DFT results

Compound, Space group, Theory, Calculated VBM–CBM gap [eV]
Ra3SrTe4, "Cmmm, no. 65", DD-RSH-CAM, 3.0
TiIr2Ga, Fm-3m, PBEsol+SOC, 0.0